{"formula": "NbO(110)", "sg": "Pm-3m, cubic", "case": "thickness t = 7.9 Å", "xc": "GGA-PBEsol", "mean distance to the nearest neighbour [Å]": 2.052, "distance between the film's outermost nuclei [Å]": 6.003, "shortest distance between two atoms [Å]": 2.028}
{"formula": "orthorhombic NiGe(010)", "case": "thickness t = 5.2 Å", "xc": "GGA-PBE", "mean distance to the nearest neighbour [Å]": 2.330, "distance between the film's outermost nuclei [Å]": 3.347, "shortest distance between two atoms [Å]": 2.326}
{"formula": "B₂NP(11-20)", "sg": "R3m, rhombohedral", "case": "thickness t = 8.7 Å", "xc": "GGA-PBE", "mean distance to the nearest neighbour [Å]": 1.638, "distance between the film's outermost nuclei [Å]": 8.136, "shortest distance between two atoms [Å]": 1.487}
{"formula": "ScAg₂(001)", "sg": "I4/mmm, tetragonal", "case": "thickness t = 9.0 Å", "xc": "GGA-PBE", "mean distance to the nearest neighbour [Å]": 2.934, "distance between the film's outermost nuclei [Å]": 7.614, "shortest distance between two atoms [Å]": 2.917}
{"formula": "D022-TiGa₃(100)", "case": "thickness t = 3.8 Å", "xc": "GGA-PBEsol", "mean distance to the nearest neighbour [Å]": 2.602, "distance between the film's outermost nuclei [Å]": 2.103, "shortest distance between two atoms [Å]": 2.580}
{"formula": "akimotoite (MgSiO₃)", "sg": "R-3, rhombohedral", "case": "(0001) slab, thickness t = 9.2 Å", "xc": "GGA-PBE", "mean distance to the nearest neighbour [Å]": 1.824, "distance between the film's outermost nuclei [Å]": 7.451, "shortest distance between two atoms [Å]": 1.759}
{"formula": "WGeSi", "case": "thin (110)-oriented layer, ~14 Å thick, outermost Ge replaced by Ti", "xc": "GGA-PBE", "mean distance to the nearest neighbour [Å]": 2.598, "height between the outermost atoms [Å]": 12.06, "distance from a replaced site to the nearest atom of the rest of the film [Å]": 2.634}
{"formula": "HfTaSi(010)", "sg": "Pnma, orthorhombic", "case": "thickness t = 3.6 Å", "xc": "GGA-PBEsol", "mean distance to the nearest neighbour [Å]": 2.584, "distance between the film's outermost nuclei [Å]": 1.841, "shortest distance between two atoms [Å]": 2.557}
{"formula": "L12 PdAu₃(111)", "case": "thickness t = 4.7 Å", "xc": "GGA-PBE", "mean distance to the nearest neighbour [Å]": 2.843, "distance between the film's outermost nuclei [Å]": 2.504, "shortest distance between two atoms [Å]": 2.843}
{"formula": "CaMg(11-20)", "sg": "R-3m, rhombohedral", "case": "thickness t = 11.1 Å", "xc": "GGA-PBE", "mean distance to the nearest neighbour [Å]": 3.374, "distance between the film's outermost nuclei [Å]": 9.434, "shortest distance between two atoms [Å]": 3.265}
{"formula": "Fe₃Ni(010)", "sg": "Cmmm, orthorhombic", "case": "thickness t = 5.8 Å", "xc": "GGA-PBEsol", "mean distance to the nearest neighbour [Å]": 2.413, "distance between the film's outermost nuclei [Å]": 3.957, "shortest distance between two atoms [Å]": 2.364}
{"formula": "D019 MgCd₃(0001)", "sg": "P6₃/mmc, hexagonal", "case": "thickness t = 5.0 Å", "xc": "GGA-PBEsol", "mean distance to the nearest neighbour [Å]": 3.067, "distance between the film's outermost nuclei [Å]": 2.668, "shortest distance between two atoms [Å]": 3.064}
{"formula": "Ru₄Co₃(11-20)", "sg": "R-3m, rhombohedral", "case": "thickness t = 3.9 Å", "xc": "GGA-PBEsol", "mean distance to the nearest neighbour [Å]": 2.392, "distance between the film's outermost nuclei [Å]": 2.434, "shortest distance between two atoms [Å]": 2.239}
{"formula": "β-SbO₂(001)", "sg": "C2/c, monoclinic", "case": "thickness t = 11.7 Å", "xc": "GGA-PBEsol", "remark": "doubtful: the cells may differ in a second way, such as a distortion that only some of them made, so their differences needn't come from the stated change", "mean distance to the nearest neighbour [Å]": 2.014, "shortest distance between two atoms [Å]": 1.969}
{"formula": "hexagonal close-packed Ir(10-10)", "case": "thickness t = 11.8 Å", "xc": "r²SCAN", "mean distance to the nearest neighbour [Å]": 2.672, "distance between the film's outermost nuclei [Å]": 9.956, "shortest distance between two atoms [Å]": 2.641}
{"formula": "ZrTi₄N₅(001)", "sg": "Immm, orthorhombic", "case": "thickness t = 22.8 Å", "xc": "r²SCAN", "mean distance to the nearest neighbour [Å]": 2.094, "distance between the film's outermost nuclei [Å]": 21.34, "shortest distance between two atoms [Å]": 1.986}
{"formula": "Na₂Au₃(100)", "sg": "Immm, orthorhombic", "case": "thickness t = 7.1 Å", "xc": "GGA-PBE", "mean distance to the nearest neighbour [Å]": 2.839, "distance between the film's outermost nuclei [Å]": 4.836, "shortest distance between two atoms [Å]": 2.672}
{"formula": "FeCo₄(001)", "sg": "Immm, orthorhombic", "case": "thickness t = 6.3 Å", "xc": "GGA-PBE", "mean distance to the nearest neighbour [Å]": 2.404, "distance between the film's outermost nuclei [Å]": 4.800, "shortest distance between two atoms [Å]": 2.400}
{"formula": "AgGaO₂(11-20)", "sg": "P3m1, trigonal", "case": "thickness t = 7.8 Å", "xc": "GGA-PBEsol", "mean distance to the nearest neighbour [Å]": 1.925, "distance between the film's outermost nuclei [Å]": 7.221, "shortest distance between two atoms [Å]": 1.788}
{"formula": "Co₂GaSn(110)", "sg": "P4/mmm, tetragonal", "case": "thickness t = 4.3 Å", "xc": "GGA-PBE", "mean distance to the nearest neighbour [Å]": 2.552, "distance between the film's outermost nuclei [Å]": 2.635, "shortest distance between two atoms [Å]": 2.501}
{"formula": "In₂GaPAs₂(11-20)", "sg": "P3m1, trigonal", "case": "thickness t = 4.2 Å", "xc": "GGA-PBEsol", "mean distance to the nearest neighbour [Å]": 2.454, "distance between the film's outermost nuclei [Å]": 2.822, "shortest distance between two atoms [Å]": 2.398}
{"formula": "HfZrSi₂(100)", "sg": "Pmn2₁, orthorhombic", "case": "thickness t = 7.5 Å", "xc": "GGA-PBEsol", "mean distance to the nearest neighbour [Å]": 2.533, "distance between the film's outermost nuclei [Å]": 5.776, "shortest distance between two atoms [Å]": 2.396}
{"formula": "CoNi(001)", "sg": "Pmmn, orthorhombic", "case": "thickness t = 17.1 Å", "xc": "GGA-PBEsol", "mean distance to the nearest neighbour [Å]": 2.400, "distance between the film's outermost nuclei [Å]": 16.15, "shortest distance between two atoms [Å]": 2.336}
{"formula": "HfZrN₂(110)", "sg": "P4/mmm, tetragonal", "case": "thickness t = 4.5 Å", "xc": "GGA-PBEsol", "mean distance to the nearest neighbour [Å]": 2.209, "distance between the film's outermost nuclei [Å]": 2.368, "shortest distance between two atoms [Å]": 2.174}
{"formula": "monoclinic Bi₂Pd(010)", "case": "thickness t = 4.3 Å", "xc": "GGA-PBE", "mean distance to the nearest neighbour [Å]": 2.708, "distance between the film's outermost nuclei [Å]": 3.216, "shortest distance between two atoms [Å]": 2.680}
{"formula": "B1 LiCl(001)", "case": "thickness t = 10.2 Å", "xc": "GGA-PBEsol", "remark": "doubtful", "mean distance to the nearest neighbour [Å]": 2.485, "shortest distance between two atoms [Å]": 2.438}
{"formula": "Hf₂Ti₂CN₃(11-20)", "sg": "R-3m, rhombohedral", "case": "thickness t = 7.8 Å", "xc": "GGA-PBE", "mean distance to the nearest neighbour [Å]": 2.104, "distance between the film's outermost nuclei [Å]": 6.327, "shortest distance between two atoms [Å]": 2.013}
{"formula": "PtCu(10-11)", "sg": "R-3m, rhombohedral", "case": "thickness t = 4.6 Å", "xc": "LDA", "mean distance to the nearest neighbour [Å]": 2.439, "distance between the film's outermost nuclei [Å]": 3.147, "shortest distance between two atoms [Å]": 2.381}
{"formula": "Mn3Sn", "case": "(0001) film, about 8 Å thick, with Fe for the outermost Mn", "xc": "GGA-PBEsol", "mean distance to the nearest neighbour [Å]": 2.488, "height between the outermost atoms [Å]": 6.770, "distance from a replaced site to the nearest atom of the rest of the film [Å]": 2.451}
{"formula": "Ge2Sb2Te5", "sg": "Cm", "case": "(010) surface, 9.0 Å film", "xc": "GGA-PBEsol", "mean distance to the nearest neighbour [Å]": 2.795, "distance between the film's outermost nuclei [Å]": 6.575, "shortest distance between two atoms [Å]": 2.693}
{"formula": "orthorhombic PtGe(100)", "case": "thickness t = 5.8 Å", "xc": "GGA-PBE", "mean distance to the nearest neighbour [Å]": 2.504, "distance between the film's outermost nuclei [Å]": 4.935, "shortest distance between two atoms [Å]": 2.493}
{"formula": "Nb₂AsP(010)", "sg": "Imm2, orthorhombic", "case": "thickness t = 3.4 Å", "xc": "GGA-PBE", "mean distance to the nearest neighbour [Å]": 2.450, "distance between the film's outermost nuclei [Å]": 4.824, "shortest distance between two atoms [Å]": 2.412}